Calculated properties

C diffusion along the Σ11 (113)[1-10] symmetric tilt grain boundary in fcc Ag by PBEsol (remark: the same calculation in r2SCAN missed its lab check) => segregation energy from its most stable site in bulk Ag (negative if bound) -0.40 eV